WC predicts that the (11-20) surface of La2Ag2SiSn in P3m1 (9.3 Å film) (remark: doubtful) has a density of states within about 0.2 eV of the Fermi level of 0.396 states/eV per atom.
r²SCAN gives Zr4GeC2As(11-20) surface in P-6m2 (film 6.7 angstroms in thickness) a density of states within about 0.2 eV of the Fermi level of 0.518 states/eV per atom.
BEEF-vdW predicts that SmCu2In in Fm-3m (remark: not the ground state) has a density of states within about 0.2 eV of the Fermi level of 2.314 states/eV per atom, a mean Fermi velocity of 1.334 10⁵ m/s and a spin polarisation near the Fermi level of 68.04 %.
HSE gives La5As4Bi(1 1 0) surface in I4/mmm (film 12.4 angstroms in thickness) a density of states within about 0.2 eV of the Fermi level of 0.035 states/eV per atom.
r²SCAN predicts that Pt6Ni5Si(0 1 0) surface in Cmmm (film 5.8 angstroms in thickness) has a density of states within about 0.2 eV of the Fermi level of 0.983 states/eV per atom, a spin polarisation near the Fermi level of -58.87 % and a largest spin moment on one atom of 1.042 μB.
r²SCAN+SOC predicts that SrMg2Pt in Cmcm has a density of states within about 0.2 eV of the Fermi level of 0.526 states/eV per atom.
SOGGA predicts that Co5NiGa6(0 1 0) surface in Cmmm (film 6.0 angstroms in thickness) has a density of states within about 0.2 eV of the Fermi level of 0.796 states/eV per atom and a largest spin moment on one atom of 0.001 μB.
GAM gives the (11-20) surface of SrMgZn2Ge2 in P-3m1 (10.7 Å film) a density of states within about 0.2 eV of the Fermi level of 0.221 states/eV per atom.
GGA-PBEsol predicts that a (010) slab of SrRuSi2 (≈8-Å-thick layer with the outermost Ru substituted by Co, indices in the ordered crystal's lattice basis) has a density of states within about 0.2 eV of the Fermi level of 0.547 states/eV per atom.
MS0 predicts that TiAu2Al(1 1 0) surface in P4/mmm (film 6.5 angstroms in thickness) (remark: doubtful) has a density of states within about 0.2 eV of the Fermi level of 0.656 states/eV per atom and a spin polarisation near the Fermi level of 35.83 %.
HSE gives Y2Cu2GeSn(11-20) surface in P3m1 (film 8.7 angstroms in thickness) (remark: doubtful) a density of states within about 0.2 eV of the Fermi level of 0.229 states/eV per atom.
r²SCAN predicts that a (001) slab of Fe3Pt2 (t_film ≈ 9 Å, surface ∥ parent {100}_cubic, outermost Fe → Co) has a density of states within about 0.2 eV of the Fermi level of 1.057 states/eV per atom, a spin polarisation near the Fermi level of -69.90 % and a largest spin moment on one atom of 3.188 μB.
r²SCAN-L predicts that Nb4Ru5Ir in P-1 has a density of states within about 0.2 eV of the Fermi level of 0.649 states/eV per atom.
HSE predicts that Sc2NiAs(0 1 0) surface in Amm2 (film 5.5 angstroms in thickness) has a density of states within about 0.2 eV of the Fermi level of 0.532 states/eV per atom.
r²SCAN gives Ti5MnRh4(1 0 1) surface in P4/mmm (film 5.8 angstroms in thickness) a density of states within about 0.2 eV of the Fermi level of 0.981 states/eV per atom.
r²SCAN predicts that CaAu2AgZn2 in P-3m1 has a density of states within about 0.2 eV of the Fermi level of 0.345 states/eV per atom.